Computed values

- bare anatase TiO2(101), surface Ti atom (bonded to 5 O, and to F of the adsorbate; 0.7 Å below the adsorbate-free surface's top heavy atom) beside intact adsorbed XeF2, coverage 0.86 per nm²: PBEsol ΔSCF on r²SCAN+rVV10 geometries (remark: its lab check passed, but had no case like this; its calibration, in a metal, may not carry over; at best metastable, as a reacted form is lower; less sure for a transition metal in a compound) core-level Ti 2p3/2 binding energy (from the vacuum level of the adsorbate-free surface, calibrated to one measured line) 463.05 eV
- alpha-alumina in R-3c, No. 167, defect pair of carbon substituting for aluminum and yttrium substituting for aluminum, charge 0, spin 1/2, about C1 symmetry, nucleus: Y with 7 O at 1.98 to 2.98 Å, part of the defect, 3.19 Å from the atom with the most spin: HSE06 (remark: the isotropic part lacks core polarization) isotropic ⁸⁹Y hyperfine coupling a -8.41 MHz, axial ⁸⁹Y hyperfine coupling b (A∥ = a + 2b) -0.68 MHz
- amorphous In3GaZn2O8 capped with amorphous Al2O3, O atom (bonded to 1 Al at 1.87 Å, 1 Zn at 1.93 Å and 1 In at 2.11 Å; 2.1 Å from the defect's centre; 0.6 Å into the amorphous In3GaZn2O8 from the interface) at an In vacancy with added H (charge +1; spin moment 1 μB; 1.6 Å into the amorphous In3GaZn2O8 from the interface) in a stack: HSE06 ΔSCF (remark: atoms' shifts narrowly missed their lab check; one small model of the interface; the mean of any spin-split line; the passivant doesn't stay bonded at the defect) core-level O 1s binding-energy shift (relative to the mean line inside the amorphous In3GaZn2O8 without the defect) -0.67 eV
- HCOO adsorbed on the (111) face of iridium with an existing adlayer of 1.9 EtCp/nm², 1.61 nm² cell: r²SCAN+rVV10//rev-vdW-DF2 (remark: the same calculation in rev-vdW-DF2 missed its lab check on clean surfaces) formation energy (against H2O(g), CH4(g) and H2(g)) 1.23 eV